First-principles data

Crystal & Symmetry & System & Method & Volume [Å³/atom] \\
\hline
HfNb4 & No. 166 & - & LDA & 17.9 \\
NbTaCo & Imma & - & MACE-MPA-0 (machine-learned potential) & 15.8 \\
PtPdSi & No. 216 & - & MACE-MPA-0 (machine-learned potential) & 15.6 \\
CdSiBi2 & No. 122 & +1% uniaxial strain along [100] & r2SCAN & 33.7 \\
ordered Ba0.5Sr0.5O2 & No. 65 & +0.5% biaxial strain in the (100) plane & r2SCAN & 15.5 \\
Sc4GeSe2S & No. 10 & - & MACE-MPA-0 (machine-learned potential) & 19.9 \\
KLiGeF6 & P312 & - & PBEsol & 14.5 \\
LaAuSbH & No. 156 & - & r2SCAN & 21.1 \\
CaTlSbBr2Cl4 & No. 5 & - & r2SCAN & 34.1 \\
KAlSbH & No. 160 & +2% biaxial strain in the (0001) plane & r2SCAN & 27.0 \\
Ir3Cu & Pmmm & - & PET-OMAD-S (machine-learned potential) & 13.5 \\
B3N2As & No. 119 & +2.25% uniaxial strain along [110] & GFN1-xTB (tight binding) & 8.3 \\